Calculated properties

Calculations on a Ga DB backed by three N atoms near the interface of SiO2 with the polar faces of GaN (0.7 Å into the GaN from interface 1, the Ga face, (0001), of GaN against SiO2, total charge 0, reaction: Ga• + H2 → Ga-H + H) with LC-ωPBE (remark: one path at one site in one model; the released atom ends up bonded, not free; an end point may not be fully relaxed; not checked against measurements) yield a forward reaction barrier of 0.90 eV, an activation energy for the reverse reaction, Ea,r of 0.46 eV and a reaction energy (negative = exothermic) of 0.44 eV.
With r²SCAN-D4//PBE0-D3(BJ), we obtain for the gas-phase reaction SiF3(O2CH) → SiF3 + O2CH (remark: not checked against measurements) a bond dissociation enthalpy at 298 K of 472.5 kJ/mol.
Calculations on a MoS2 monolayer with an F adatom density of 1.4 nm⁻² (simulation cell with a 1.40 nm² cross-section parallel to the surface) with r²SCAN+rVV10 yield a shift of the vacuum level from the unmodified surface, relative to the potential deep in the slab of 0.22 eV.
Calculations on the gas-phase reaction Si(nBu)(OMe)3 → SiH(OMe)3 + C4H8 (C4H8: 1-butene) with transition-state theory on r²SCAN-D4//PBE0-D3(BJ) (remark: not checked against measurements) yield a decadic logarithm of k∞ in s⁻¹ at a temperature of 200 °C of -21.3, a decadic logarithm of k∞ in s⁻¹ at a temperature of 300 °C of -15.3 and a decadic logarithm of k∞ in s⁻¹ at a temperature of 400 °C of -11.1.
With PBE0-D3(BJ)//ωB97X-D3(BJ), we obtain for the gas-phase dissociative electron attachment e⁻ + LuMe → Lu + CH3⁻ (remark: not checked against measurements; an atom's spin-orbit lowering may be too small) a 0 K thermochemical threshold energy of 3.17 eV.
Calculations on NH3 adsorption on OH- and H-covered Ge(100)-2×1, one OH and one H per dimer, all OH on the same side of the row (intact molecule, surface coverage 0.78 nm^-2) with RPA+rSE@PBEsol//r²SCAN+rVV10 (remark: not checked against measurements) yield an adsorption energy, defined as E(adsorbate/surface) − E(surface) − E(free adsorbate) of -0.67 eV.
With rev-vdW-DF2, we obtain for Mo(111) with one top-layer Mo atom replaced by Sn a vertical offset of Sn above the highest atoms of the clean substrate of 0.47 Å, a shift of Sn from its lattice site of 0.47 Å, a Sn–Mo nearest-neighbour distance of 2.89 Å, a q_Bader(Sn) of -0.12 e and a maximum host-atom displacement of 0.07 Å.
With HSE06 on r²SCAN geometries, we obtain for a Zn atom (neighbours O at 1.90, 1.94, 1.95 and 2.03 Å; nearest metal Zn at 2.92 Å; 4.0 Å from the defect) at an O vacancy holding two H (charge +1; as two H on metals; the missing O was bonded to 1 In and 3 Zn; nearest metals In at 1.9 Å, Zn at 2.1 Å, Zn at 2.2 Å, Zn at 2.4 Å and In at 3.3 Å) in a-In-Zn-O (cation ratio In:Zn = 1:3) (remark: a learned potential made the glass; the structure isn't a minimum in HSE06; this form is never the stable one in HSE06) a s-channel spin population in the atom's projector augmented-wave sphere of -0.003 electrons, a p-electron spin moment of the atom within its PAW sphere of 0.001 electrons and an on-site d spin population (PAW sphere) of 0.010 electrons.
Calculations on the reaction cyclo[C(CH(CH3)2)CHCH2C(CH3)CHCH]* → cymene* + H* on Ru(10-15) (cymene: p-cymene) with RPBE//rev-vdW-DF2 yield a reaction barrier measured from the adsorbed reactant of 0.43 eV.
Calculations on gaseous Cu(N2)⁻ (anion of: (dinitrogen)copper) with ωB97M-V//ωB97X-D3(BJ) yield a ground-state multiplicity of 1.
With r2SCAN meta-GGA, we obtain for an O vacancy holding two H (charge +1; as H2; the missing O was bonded to 1 In and 2 Ga; nearest metals Ga at 1.8 Å, In at 2.1 Å, Ga at 3.0 Å, Ga at 3.0 Å and Ga at 3.2 Å) in a-In-Ga-O (cation ratio In:Ga = 1:1) (remark: not checked against measurements; a learned potential made the glass; it may ionize in a larger cell; this form is never the stable one in HSE06) a standard deviation of the complete electron paramagnetic resonance line shape from hyperfine coupling to indium, gallium and hydrogen nuclei of 144.4 mT, an rms width of the whole ESR spectrum from In, Ga and H hyperfine coupling with the dominant nucleus omitted of 80.3 mT and a participation ratio (PR) of the spin density as a fraction of a roughly 180-atom cell of 0.046.
Calculations on the reaction O-H* + SiH3(NiPr2) → O-SiH2(NiPr2)* + H2 (first ligand exchange) on amorphous SiO2 with a surface OH density of 4.1 nm⁻² (calculated in a cell of 1.45 square nanometers) with HSE06-D3(BJ)//r²SCAN+rVV10 (remark: r2SCAN+rVV10 missed its lab check on barriers; one patch of a glass that a learned potential made) yield an Ea (from the adsorbed state) of 1.45 eV, a ΔE‡ relative to separated reactants of 0.49 eV and an E(TS) − E(adsorbed products) of 1.93 eV.
With ωB97M-V/C-PCM//B3LYP-D4, we obtain for the aqueous cleavage of the Si-H bond of Si(SiH3)(NH2)(OH)-H (a cluster model of silicon with nitrogen) by HF (3 additional explicit waters, etchant concentration 1 mol/L, associative mechanism, alternative to the lowest-energy path located) (remark: this method missed its lab check) a free energy of activation ΔG_act (25 °C, max. rise from reactants or any prior minimum) of 106.7 kJ/mol.
With rev-vdW-DF2//r²SCAN+rVV10, we obtain for the reaction SiH3CH3(g) → SiH2CH3* + H* (dissociative adsorption; SiH2CH3 goes to the Sn atom and H to the Ge atom) at neighbouring atoms of two dimers in one row (bare Ge and bare Sn) on clean Ge(001)-(2×1) surface (cell cross-section 2.56 nm² parallel to the surface) (remark: r2SCAN+rVV10 missed its lab check on barriers) an activation barrier from the adsorbed state of 0.78 eV, an apparent activation energy (TS relative to the separated reactants) of 0.41 eV, a backward reaction barrier of 1.13 eV and a maximum uphill energy along the reaction pathway, from any state to any later one of 0.78 eV.
Calculations on the θ-CuAl2 (101)[010] symmetric tilt grain boundary with Ti replacing Al (solute coverage of 1.08 nm⁻²) with r2SCAN meta-GGA (remark: not checked against measurements; a lower structure of the clean boundary exists) yield a segregation energy at the most favourable site relative to the corresponding bulk CuAl2 site, negative if bound of -0.12 eV.
Calculations on B substituting for one Ta atom at a depth of 3.3 Å in Si-terminated TaSi2(10-12) (B moves off-site on relaxation) with RPBE on rescaled rev-vdW-DF2 geometries (remark: the same calculation in rev-vdW-DF2 missed its lab check on pure metals; metastable, as the impurity lies lower away from the site; reference state: metastable, as the impurity lies lower away from the site) yield an energy of segregation from the corresponding site 4.2 Å deep to this site (negative if favorable) of -0.93 eV.
With r²SCAN-D4//ωB97X-D3(BJ), we obtain for dissociative electron attachment to gas-phase SiCl(OH)3 producing SiCl(OH)2⁻ and OH (remark: not checked against measurements) a 0 K thermochemical threshold energy of 3.72 eV.
Calculations on the Σ57 (227)[1-10] symmetric tilt grain boundary in CsCl-type RuAl with RPBE (remark: not checked against measurements) yield an interfacial energy of the grain boundary of 1.633 J m-2.
Calculations on Pca2₁ HfO2 with In on 12.5% and Nb on 12.5% of the cation sites (σ = 0, Hf24In4Nb4O64 SQS (one configuration), monodomain, direction 1 = longest axis, direction 3 = +P defined from the fluorite structure) with DFT (PBEsol) (remark: not checked against measurements) yield an elastic stiffness coefficient c11 (Voigt notation) of 324 GPa, an elastic stiffness coefficient c22 (Voigt notation) of 372 GPa, an elastic stiffness coefficient c33 (Voigt notation) of 363 GPa, an elastic stiffness coefficient c23 (Voigt notation) of 125 GPa, an elastic stiffness coefficient c13 (Voigt notation) of 95 GPa and an elastic stiffness coefficient c12 (Voigt notation) of 129 GPa.
Calculations on the gas-phase formation of SiF3OCH3 and HF from SiF4 and CH3OH by protonolysis with CCSD(T)//ωB97X-D3(BJ) yield an enthalpy of reaction at 298 K of 27.5 kJ/mol.
With r²SCAN+rVV10, we obtain for a surface O atom (bonded to Zn and Ga, and to Zr of the adsorbate; 0.6 Å below the adsorbate-free surface's top heavy atom) beside reacted Zr(NMe2)4 (turned into C8H25N4Zr (with H from the slab, on Ga and O)) on amorphous InGaZnO4 with 6.9 OH groups/nm² (surface coverage 0.86 nm⁻²) (remark: one small patch, and a learned potential made the glass; the surface is metastable, as it has a lower form; other products may be lower) a bonded O–Zn distance of 1.88 Å, a bonded O–Ga distance of 1.94 Å and a distance from surface O to the bonded Zr atom of the adsorbate of 2.08 Å.
Calculations on Nb on C's site in C [Fd-3m] (charge -1, 2 unpaired electrons, no free-carrier scattering, 1e20 defects/cm³) with HSE06 (partly with r²SCAN force constants) + T-matrix and Boltzmann transport (remark: the same calculation in r2SCAN missed its lab check on dopants that give free carriers; leaves out scattering by the defect's spin or reorientation; from a small supercell, whose images affect the defect strongly) yield a lattice thermal conductivity at 300 K with defect scattering from the mass difference only of 606 W/(m·K) and a κ_lat at 300 K with the defect modeled as a pure force-constant perturbation of 713 W/(m·K).
Calculations on the gas-phase dissociative ionization e⁻ + SiHBr2I → SiBr2I⁺ + H + 2 e⁻ with r²SCAN-D4//ωB97X-D3(BJ) (remark: not checked against measurements) yield a 0 K thermochemical threshold energy of 11.00 eV.
Calculations on the reaction MoO2(NH2)Br2* → MoO2Br2* + NH2* on Mo/N-terminated β-Mo2N(001) with optB88-vdW//rev-vdW-DF2 (remark: the same calculation in rev-vdW-DF2 missed its lab check; further bonds break past the saddle) yield a reaction barrier measured from the adsorbed reactant of 0.56 eV.